DFT results

1. TeSeO₄ (Pmc2₁, no. 26): SCAN+rVV10 theoretical electronic band gap 3.4 eV
2. La₂Rh (Fm3̄m, no. 225): optB88-vdW (remark: without LO-TO splitting) highest optical phonon frequency at Γ 108 1/cm
3. SrZnAsI (R3̄m, no. 166): PET-OMat-S+D3(BJ) (machine-learned potential) formation enthalpy -1.1 eV per atom
4. Na₂MgSnSe₄ (I4̄, no. 82), under 0.5 GPa: PBEsol static k value 10